Simulation summary

crystal, space group, system, theory, remark, ionisation energy [eV]
tetragonal BiNa3O4(1 0 0) surface, I-42m, 10.5 Å film, r2SCAN, -, 6.11
ordered In0.5Ga0.5Se, -, "neutral point defect In_Ga in a sheet, 48-atom cell", HSE03, doubtful, 5.62
zinc blende indium nitride(1 1 0) surface, -, 7.1 Å film, PBE, -, 5.26
trigonal Rb2SnF6 (rubidium hexafluorostannate), P-3m1, "(11-20) surface, 9.3 Å film", PBE, -, 8.13
Mo2Te3S, Cm, "sheet, 1 layer", r2SCAN, doubtful, 4.85
Janus SSeSn, -, "sheet, 3 layers", HSE06@PBE, doubtful, 6.10
orthorhombic ZrO2 (zirconia), Pnma, "(0 1 0) surface, 4.0 Å film", r2SCAN, -, 7.68
trigonal ordered CdSe0.5Te0.5(11-20) surface, P3m1, 9.1 Å film, MS2, -, 5.75